amorphous InGaZnO4 cooled from the melt at 270 K/ps, O atom (bonded to 2 In, 1 Ga and 1 Zn; 3.18 Å from the defect) at an O vacancy holding one H (charge -1; as H on metal; the missing O was bonded to 2 In, 1 Ga and 1 Zn; nearest metals Ga at 1.8 Å, Zn at 1.9 Å, In at 2.3 Å, In at 3.5 Å and In at 3.6 Å); r2SCAN (remark: not checked against measurements; a learned potential made the glass; metals trap two of the electrons, and in HSE06 such forms are almost never as stable as charge +1; includes a lasting rearrangement of the glass; without the cell's charged background, about 0.2 eV higher per unit of positive charge; with the core hole its sign may differ); initial-state contribution to the O 1s binding energy shift from the average over O atoms in the defect-free film 0.01 eV; change in the atom's initial-state O 1s binding energy on introducing the defect 0.08 eV